{"compound": "CdCaAsI", "space_group": "Pmm2", "system": "at 1 GPa", "method": "DFT-LDA", "electron effective mass m* [mₑ]": 0.21}
{"compound": "PbZnO2", "space_group": "P4mm", "method": "rVV10", "remark": "doubtful", "electron effective mass m* [mₑ]": 0.38}
{"compound": "CuHgSBr", "space_group": "Pmma", "method": "DFT-LDA", "electron effective mass m* [mₑ]": 0.34}
{"compound": "PbFCl-type SrFCl", "system": "+1.2% biaxial strain in the (001) plane", "method": "GGA-PBE", "electron effective mass m* [mₑ]": 0.39}
{"compound": "ordered Si0.5Ge2.5N4", "space_group": "Pm", "system": "+1.6% biaxial strain in the (001) plane", "method": "GGA-PBE", "electron effective mass m* [mₑ]": 0.26}
{"compound": "cubic barium metatitanate", "system": "-1.2% uniaxial strain along [110]", "method": "TPSS", "remark": "doubtful: the result may have an error that comes from the set-up or the analysis", "electron effective mass m* [mₑ]": 0.60, "experiment": "unstrained BaTiO3 (P4mm): electron mass 6.5 m_e"}
{"compound": "KO3Cl", "space_group": "Pnma", "system": "+2.25% shear strain between [001] and [100]", "method": "DFT-LDA", "remark": "doubtful", "electron effective mass m* [mₑ]": 4.54}
{"compound": "NbS2Cl2", "space_group": "C2/m", "system": "-2.4% uniaxial strain along [100]", "method": "DFT-LDA", "remark": "doubtful", "electron effective mass m* [mₑ]": 0.68}
{"compound": "macedonite (lead(II) titanate)", "system": "+1.6% biaxial strain in the (110) plane, other dimensions held", "method": "GGA-PBEsol", "remark": "doubtful", "electron effective mass m* [mₑ]": 0.88}
{"compound": "SnSiO3", "space_group": "P2/c", "method": "GGA-PBE", "electron effective mass m* [mₑ]": 0.36}
{"compound": "LaYAl2O6", "space_group": "R32", "system": "-1% biaxial strain in the (10-10) plane", "method": "GGA-PBEsol", "remark": "doubtful: the cells may differ in a second way, such as a distortion that only some of them made, so their differences needn't come from the stated change", "electron effective mass m* [mₑ]": 0.90}
{"compound": "CsPbBr3 (caesium lead bromide)", "space_group": "Amm2", "system": "+1.2% uniaxial strain along [010]", "method": "DFT-LDA", "electron effective mass m* [mₑ]": 0.21}